[HSE06 ΔSCF on r2SCAN+rVV10 geometries] β-Si3N4(0001) surface with 6.0 NH2 and 6.0 NH groups per nm², C atom (in a molecule with no bond to the surface; bonded to O and 2 C; one of 2 alike) of intact adsorbed 2,2,6,6-tetramethyl-3,5-heptanedione (enol), coverage 0.67 × 10¹⁴ cm⁻² (remark: its lab check passed, but had no case like this; less sure, as electrons probably drifted into a level that the hole pulls down): core-level C 1s binding energy (from the vacuum level of the adsorbate-free surface, calibrated to one measured line) = 291.81 eV
[r2SCAN ΔSCF on r2SCAN+rVV10 geometries] (2×2)-O_hcp/Ru(0001) at θ_O = 0.25, C atom (in C6H5S; bonded to H and 2 C, and to Ru of the surface; C-C 1.44 to 1.45 Å, C-surface Ru 2.20 Å; one of 3 alike) of reacted PhSH (split into C6H5S (on O and Ru) and H (on Ru)), coverage 0.99 × 10¹⁴ cm⁻² (remark: not checked against measurements; other products may be lower): core-level C 1s binding-energy shift (relative to C bonded to H and 2 C in gaseous PhSH, a mean over 3 such atoms, after adding the adsorbate-free surface's work function) = -1.19 eV, initial-state part of the C 1s shift (relative to C bonded to H and 2 C in gaseous PhSH, a mean over 3 such atoms, after adding the adsorbate-free surface's work function) = 1.53 eV, final-state (screening) part of the C 1s shift (relative to C bonded to H and 2 C in gaseous PhSH, a mean over 3 such atoms, after adding the adsorbate-free surface's work function) = -2.72 eV
[DD-PBE0 on HSE06 geometries] monoclinic ZrO2 (P21/c), La on Zr's site next to La on Zr's site, charge -1, spin 1/2, about C1 symmetry, nucleus: La with 7 O at 2.25 to 2.44 Å, part of the defect, 4.38 Å from the atom with the most spin (remark: this charge is never the stable one): net spin on the atom (in its Voronoi cell) = 0.002 electrons
[DLPNO-CCSD(T)/CBS//B3LYP-D4 plus ωB97M-V/SMD solvation] transformation of Si(OH)2(OSiH3)(CH2NH2) + H3PO4 into Si(OH)2(CH2NH2)(OP(O)(OH)2) + SiH3(OH) with H2O as the solvent, 1 molar in pure water, molecules treated as undissociated, explicit solvent omitted (remark: checked against only a few measurements): Gibbs energy of reaction at 25 °C = -52.9 kJ/mol
[ωB97X-D3(BJ)] activated complex through which GeH4 and TiCl4 exchange ligands in the gas phase to form GeH3Cl and TiHCl3, S = 0 pathway: Ti-H distance (forming bond) = 1.73 Å, Ti-H Mayer bond order (forming bond) = 0.59
[ωB97X-D3(BJ)] gas-phase HBr activation by RhCl3 through oxidative addition to yield RhHBrCl3 (remark: a species has a lower, rearranged form): Br-H distance (broken bond, in the product) = 2.90 Å, Br-H Mayer bond order (broken bond, in the product) = 0.00, Rh-Br distance (new bond in the product) = 2.46 Å, Rh-Br Mayer bond order (new bond in the product) = 0.62, Rh-H distance (new bond in the product) = 1.48 Å, Rh-H Mayer bond order (new bond in the product) = 0.92
[r2SCAN+rVV10] substrate-free HfO2 film 6 cation layers thick, cut parallel to the (110) plane of the tetragonal P42/nmc crystal, indexing cell 3.6 Å × 3.6 Å × 5.2 Å, NH3 uptake of 2 per 26 Å² per side (remark: not checked against measurements; it may have no barrier to the lower form; only metastable): mean bond length of O bound to 4 cations (at the surface) = 2.20 Å, mean Bader charge of O bound to 4 cations (at the surface) = -1.34 e, mean bond length of OH bound to 2 cations (at the surface) = 2.29 Å, mean Bader charge of OH bound to 2 cations (at the surface) = -0.72 e
[DD-r2SCAN] CuAu-type InGaAs2, S(As)-V(Ga) complex, atomically ordered alloy, global-minimum geometry for each charge state q (remark: not checked against measurements): lowest principal value of the elastic dipole (positive if it expands the crystal) (charge 0) = -8.3 eV, middle principal value of the elastic dipole (positive if it expands the crystal) (charge 0) = -6.1 eV, highest principal value of the elastic dipole (positive if it expands the crystal) (charge 0) = 1.2 eV
[PBE0-D3(BJ)/SMD//B3LYP-D4] cleavage of the Si–C bond in Si(OH)3-CH3, a molecular model of low-k organosilicate glass, by the HF2⁻ ion in water, 1 further explicit water, etchant at 1 mol/L, associative path (remark: this method missed its lab check; with so few waters the separated reactants lie too high, so the etchant seems too reactive): Gibbs energy of the reactant complex relative to the separated reactants (25 °C) = 6.2 kJ/mol, Gibbs energy of the first transition state relative to the separated reactants (Si-F forms, 25 °C) = 62.8 kJ/mol, Gibbs energy of the intermediate relative to the separated reactants (adduct, 25 °C) = 45.9 kJ/mol, Gibbs energy of the second transition state relative to the separated reactants (Si-C breaks and H transfer, 25 °C) = 153.0 kJ/mol, Gibbs energy of the product complex relative to the separated reactants (25 °C) = -76.6 kJ/mol
[optB88-vdW//rev-vdW-DF2] the reaction CH2N* → HCN* + H* on Ru/Si-terminated CsCl-type RuSi(110) precovered with 14.4 Si per nm², 0.97 nm² cell (remark: not checked against measurements; the surface itself rearranges): reaction energy (each species adsorbed separately) = 0.65 eV
[LAK on r2SCAN geometries] amorphous oxide of In and Zn in the atomic ratio 1:5, Zn atom (bonded to 4 O; 3.92 Å from the defect) at interstitial H (charge -1; as H on metal; nearest metals In at 1.8 Å, Zn at 1.8 Å, Zn at 2.8 Å, Zn at 2.9 Å and Zn at 3.0 Å) (remark: such values missed their lab check; a learned potential made the glass; usually not the lowest form at this charge): quadrupole coupling C_Q of ⁶⁷Zn = -21.9 MHz
[transition-state theory on RPBE//r2SCAN+rVV10] H-covered Si(111), reaction Ga(CH3)3(g) + H* → Ga(CH3)2* + CH4(g) (exchange with a surface group; the two bonds swap partners) at a surface Si atom, 1.15 nm² cell (remark: not checked against measurements): log10 of the rate of crossing the barrier in s⁻¹ (from the gas at 1 Torr, per free site, 400 °C) = -12.4, log10 of the rate of crossing the barrier in s⁻¹ (from the gas at 1 Torr, per free site, 600 °C) = -9.5, log10 of the rate of crossing the barrier in s⁻¹ (from the gas at 1 Torr, per free site, 800 °C) = -7.6, log10 of the rate of crossing the barrier in s⁻¹ (from the gas at 1 Torr, per free site, 1000 °C) = -6.3
[rev-vdW-DF2] Ir(111) with no preadsorbed species, band of the rock of CH3 bonded to Si (the 3rd highest in wavenumber of 3 such; one mode per cell) at the reacting site after the step SiMe3* → SiMe2* + Me* (earlier: SiMe3(NMe2) dissociates at its bond to NMe2), cell area 1.0 nm² (remark: such values missed their lab check in r2SCAN+rVV10; the product may have lower forms): harmonic wavenumber = 686 cm-1
[rev-vdW-DF2//r2SCAN+rVV10] bare diamond(100), with symmetric dimers (2×1), etch step CHF3(g) → CF2 (near the surface, with no covalent bond to it) + F (on 1 C) + H (on 1 C) (CHF3 breaking its C-F bond), 1.01 nm² cell (remark: not checked against measurements; its electronic state is in doubt; r2SCAN+rVV10's magnetism here may be an artefact): adsorption energy before reaction (negative if bound) = -0.22 eV, reaction energy (from the separated reactants to the product) = -0.63 eV
[PBEsol on HSE06 geometries] w-aluminium nitride, Hf(Al)-Hf(Al) complex, charge 0, spin 1, about Cs symmetry, nucleus: N with 3 Al at 1.84 to 1.88 Å and 1 Hf at 2.05 Å, 2.05 Å from the atom with the most spin, mean of 2 alike (remark: the ground state is unsure): isotropic ¹⁴N hyperfine coupling a = 4.62 MHz, axial ¹⁴N hyperfine coupling b (A∥ = a + 2b) = 0.92 MHz, quadrupole coupling eQVzz/h of ¹⁴N = -1.05 MHz, net spin on the atom (in its Voronoi cell) = 0.063 electrons
[r2SCAN meta-GGA] GaAs (F-43m), Bi on As's site at the As core of the perfect 60° dislocation, Burgers vector 1/2⟨110⟩, line along ⟨110⟩, glide plane (111), core structure: glide set, with a 5/7 ring and a single period, one defect per 16.0 Å of line (remark: this method missed its lab check in Si): binding energy to the dislocation (positive if they attract, Fermi level 0.16 eV above the valence band) = 0.68 eV, binding energy to the dislocation (positive if they attract, Fermi level 0.72 eV above the valence band) = 0.56 eV
[rev-vdW-DF2 on r2SCAN+rVV10 geometries] amorphous silicon nitride with excess silicon and 13 at.% incorporated H (SiN:H, simulated as Si52N56H16), one He atom, min.-energy site, 1 cell, d(center–nearest atom) = 2.48 Å in pristine glass, min. contact d(He···H) = 2.51 Å (remark: not checked against measurements; the glass is a bond-switching model): solution energy (from the free gas, negative if bound) = -0.03 eV
[r2SCAN+rVV10//rev-vdW-DF2] cleavage of iodine from surface-bound CH3I, with CH3 and I both staying adsorbed, on Ni2Al3(10-11) terminated by aluminum (remark: the same calculation in rev-vdW-DF2 missed its lab check): activation barrier from the adsorbed reactant = 0.16 eV, energy of the transition state relative to the gas-phase reactant = -0.49 eV
[LC-ωPBE-D3(BJ)/SMD//B3LYP-D4 with no outer waters] the aqueous conversion of [MoO2(C4H4O5)(OH)(H2O)]⁻ (distorted octahedral, singlet, ligand bound by 1 alcohol O and 1 carboxyl O, protonated at carboxyl O) to [MoO2(C4H4O5)(OH)]⁻ (octahedral, singlet, ligand bound by 1 alcohol O and 2 carboxyl O, protonated at carboxyl O), balanced by liquid water; ligand, in any protonation state: L-malate (remark: not checked against measurements): standard Gibbs energy change at 25 °C = -12.0 kJ/mol
[rev-vdW-DF2] unfunctionalized MgO(100), ordered monolayer of the thiol C6H6S (R-SH → RS* + H*, R = phenyl, H* on a surface anion), 4.55 molecules/nm², 2 per cell (remark: not checked against measurements; protons moved, so the layer isn't quite the equation's product): reaction energy per molecule (from the uncoated surface and the gas, negative if favourable) = -0.85 eV, reaction energy per area (from the uncoated surface and the gas, negative if favourable) = -3.9 eV/nm²
[transition-state theory with Eckart tunneling on ωB97M-V//ωB97X-D3(BJ)] the gas-phase ligand exchange SiHCl3 + In(CH3)3 → SiCl3CH3 + InH(CH3)2 (remark: not checked against measurements): log10 of the reaction probability per collision (100 °C, high-pressure limit) = -19.3, log10 of the reaction probability per collision (200 °C, high-pressure limit) = -16.6, log10 of the reaction probability per collision (300 °C, high-pressure limit) = -14.8, log10 of the reaction probability per collision (400 °C, high-pressure limit) = -13.5
[ωB97X-D3(BJ)] the gas-phase oxidative addition CuCp + CH3CH2I → Cu(C2H5)CpI (remark: a species has a lower, rearranged form): reaction entropy at 298 K and 1 bar = -151.6 J/(mol K), zero-point contribution to the reaction enthalpy = 4.0 kJ/mol
[harmonic transition-state theory on rev-vdW-DF2] reaction Ti(CH3)2(Cp)* → Ti(CH3)(Cp)* + CH3* on Si/Ti-terminated Ti5Si3(0001) (remark: this method missed its lab check on barriers; the program warned about an electronic state; the barrier may be far too high, as the path may not begin at the reactant's lowest pose): log10 of the forward rate constant in s⁻¹ (200 °C) = 7.9, log10 of the forward rate constant in s⁻¹ (300 °C) = 8.6, log10 of the forward rate constant in s⁻¹ (400 °C) = 9.2, log10 of the backward rate constant in s⁻¹ (300 °C, per site at unit coverages) = 1.7
[r2SCAN meta-GGA] O transport along the coincidence interface of Ir(111) with β-Si3N4(0001), coincidence-site match of 25:3 surface cells, θ = 30°, Si3N4 strain 3.2%, 3.2% (remark: this method missed its lab check; an idealized interface; metastable, as the host can rebuild around the defect; some host atoms leave their sites in the lowest form): segregation energy from its most stable site in bulk Ir (negative if bound) = -3.92 eV